Task: estimate the SevenNet-l3i5 (machine-learned potential) result for Mg4AsBr5 (P-62m).
Answer: arithmetic mean of the Voigt and Reuss shear moduli 8.81 GPa, E_Hill 24.17 GPa, elastic modulus C11 37.55 GPa, elastic modulus C12 33.02 GPa, elastic modulus C13 17.14 GPa and elastic modulus C33 74.68 GPa

Q: What does GGA-PBE give for MgVHg6 (P-6m2, No. 187)?
A: The magnetization M is 0.40 Bohr magnetons per atom.

Q: What does PET-OMat-S (machine-learned potential) give for K2LiFeH6 (P4/mmm, No. 123)?
A: The K0 is 29 GPa.

Task: estimate the SevenNet-l3i5 (machine-learned potential) result for ordered HgSe0.5Te0.5 (R3m, No. 160) (same cell size and shape as Cd2SeTe).
Answer: lowest q = 0 optical phonon frequency ν_opt (minus sign if imaginary) 17.76 cm^-1

Task: estimate the GGA-PBEsol result for ordered AlP0.5As0.5 (R3m, No. 160) ((0001) in-plane biaxial strain of -3%).
Answer: calculated E_gap 0.90 eV

Task: estimate the LDA result for H2PbCo2As2O10 (C2/m, No. 12).
Answer: ΔEf -1.35 eV/atom

Task: estimate the LDA result for ordered Ge0.25Si0.75O2 (C2, No. 5) (under an applied pressure of 16 GPa).
Answer: average volume per atom 9.7 Å3/atom

Q: What does rigid-ion Morse (force field) give for Sr2TiSnO6 (I4/m, No. 87) (uniaxial [100] strain of +1.6%) (remark: doubtful: this method may have relaxed the cell to another structure than the given one)?
A: The lowest q = 0 optical phonon frequency ν_opt (minus sign if imaginary) is 18.02 cm^-1.

Q: What does PET-OMat-S (machine-learned potential) give for a 2D sheet of HfSe2 (remark: without LO-TO splitting)?
A: The highest optical phonon frequency at Γ is 217 cm^-1.

Task: estimate the GGA-PBEsol result for BaAl2ZrO6 (R32, No. 155).
Answer: theoretical density 5.801 g/cm³, nearest-neighbor distance averaged over all atoms 1.996 Å, unit-cell edge length a 5.349 Å, c lattice constant 13.12 Å and average of the 3 shortest interatomic distances from the Ba site 2.501 Å

Q: What does GGA-PBE give for AuPd3In4 (P3m1) (remark: doubtful: it includes the strain energy of another functional's geometry)?
A: The ΔEf is -0.13 eV/atom.

Q: What does PBE+D3(BJ) give for 3R-WS2 (R3m) (at 1 GPa)?
A: The unit-cell edge length a is 3.149 Å, the c lattice constant is 17.86 Å, the theoretical density is 8.056 g/cm³, the nearest-neighbor distance averaged over all atoms is 2.404 Å, the shortest W–neighbor distance in the first coordination shell is 2.404 Å and the largest W–ligand distance in the first coordination shell is 2.405 Å.
Experimentally, WS2 (3R, R3m) at ambient pressure has a = 3.16, c = 18.45 Å and a density of 7.73 g/cm³.

Q: What does PET-OMat-S (machine-learned potential) give for YSc2N3 (Cmcm, No. 63)?
A: The lowest q = 0 optical phonon frequency ν_opt (minus sign if imaginary) is 133.2 cm^-1.

Q: What does r²SCAN give for Ga2NP (P-4m2, No. 115)?
A: The K0 is 127 GPa.

Task: estimate the RPBE result for fluorite-type PtSn2 (Fm-3m, No. 225).
Answer: average DOS within approximately ±0.2 eV of the Fermi level 0.366 states/eV per atom and ⟨vF⟩ 8.914 10⁵ m/s

Q: What does revTPSS give for YSc3AlInAs6 (Pmm2)?
A: The average DOS within approximately ±0.4 eV of the Fermi level is 0.211 states/eV per atom.

Task: estimate the r²SCAN result for MoRu9 (P-6m2, No. 187) ((0001) in-plane biaxial strain of -0.5%).
Answer: average volume per atom 13.6 Å3/atom

Q: What does GGA-PBEsol give for NiBi2SnO6 (R3, No. 146)?
A: The calculated E_gap is 0.82 eV.

Task: estimate the PET-OMat-S (machine-learned potential) result for PbZnSSe (R3m) (on the lattice of PbCdSSe) (remark: without LO-TO splitting).
Answer: highest optical phonon frequency at Γ 256 cm^-1

Q: What does GGA-PBE give for Bi2O2S (I4/mmm, No. 139) (same cell size and shape as Bi2O2Se)?
A: The electron band mass is 0.19 m0.

Q: What does PW91 give for ordered Ge2.5Si0.5N4 (R-3m, No. 166) (remark: doubtful: it includes the strain energy of another functional's geometry)?
A: The ΔEf is -0.09 eV/atom.

Task: estimate the GGA-PBEsol result for Al8C3Si3 (Cm) (+1% biaxial strain in the (001) plane).
Answer: unit-cell edge length a 19.35 Å, unit-cell parameter b 3.514 Å, c lattice constant 6.206 Å, theoretical density 2.650 g/cm³, nearest-neighbor distance averaged over all atoms 2.121 Å and shortest Si–neighbor distance in the first coordination shell 2.433 Å

Q: What does RPBE give for Pt2NiCuAl5 (P3m1, No. 156) (under an applied pressure of 4.5 GPa)?
A: The calculated E_gap is 0.00 eV.

Task: estimate the MACE-MPA-0 (machine-learned potential) result for CuGaSeTe (P4/mmm, No. 123).
Answer: ΔEf -0.16 eV/atom

Task: estimate the r²SCAN result for ZrTa2C3 (P21/m, No. 11).
Answer: average volume per atom 11.7 Å3/atom

Task: estimate the PET-OMat-S (machine-learned potential) result for W2IrNi (Pmmm, No. 47).
Answer: ΔEf -0.11 eV/atom

Task: estimate the GGA-PBE result for Pb2ZrTiO6 (Pmm2, No. 25) (strained +2.25% in shear between [100] and [001]) (remark: doubtful).
Answer: electron band mass 1.08 m0

Q: What does mBJ give for ordered In0.4Al0.6N (R3m, No. 160) ((0001) in-plane biaxial strain of -1%)?
A: The calculated Eg (direct) is 1.753 eV.

Q: What does PBE+D3(BJ) give for Mo3SnS8 (Pmm2, No. 25) ((010) in-plane biaxial strain of +1.2%)?
A: The average volume per atom is 18.9 Å3/atom.

Q: What does GGA-PBEsol give for ordered CaI0.25Br1.75 (Cm, No. 8)?
A: The average volume per atom is 33.0 Å3/atom.

Task: estimate the GGA-PBE result for MgInCH (P4/mmm, No. 123).
Answer: lowest q = 0 optical phonon frequency ν_opt (minus sign if imaginary) -105.3 cm^-1

Q: What does GGA-PBEsol give for Hf3ZrO8 (P-4m2)?
A: The unit-cell edge length a is 3.572 Å, the c lattice constant is 10.29 Å, the theoretical density is 9.542 g/cm³, the nearest-neighbor distance averaged over all atoms is 2.074 Å, the shortest Zr–neighbor distance in the first coordination shell is 2.074 Å and the largest Zr–ligand distance in the first coordination shell is 2.074 Å.